First-principles data

According to EAM (force field), Ti2MoCu in P4/mmm (remark: doubtful: it relaxed to a cell whose proportions differ from the given one's by over 8%) has an isotropic shear modulus μ (Hill approximation) of 59.21 GPa, an isotropic Young's modulus in the Voigt–Reuss–Hill (VRH) scheme of 154.9 GPa, a C11 of 190.4 GPa, a C12 of 107.0 GPa, a C13 of 111.6 GPa and a C33 of 169.2 GPa.